DFT results

Crystal	Symmetry	Case	Method	Remark	Result
niobium monocarbide (NbC)	#225	B bound to the C vacancy, B next to 6 Nb	DFT (r2SCAN)	-	lowest of the three local vibrational mode energies of B (host atoms fixed) 78 meV; energy quantum of the second-highest of the three localised boron vibrations with the host held fixed 78 meV; highest of the three localised-mode energies of boron (frozen host) 78 meV
ruthenium(IV) oxide (RuO2)	#136	diffusion of interstitial B, at the highest saddle for diffusion along [001], B next to 4 O	DFT (r2SCAN)	run without spin, though r2SCAN would give the crystal moments	lower vibrational energy ħω of B perpendicular to the migration path (host atoms fixed) 93 meV; higher B vibrational frequency ħω normal to the jump path in a rigid host lattice 123 meV